tetragonal Rh$_2$MnIn (P4/mmm, #123) (spins up-up-down) was studied in PBEsol+SOC, where its magnetization M equals 0.38 μB per atom. Within HSE06 hybrid DFT, tetragonal MnCoLi$_2$ (P4/mmm, #123) is found to have a magnetization M of 1.51 μB per atom.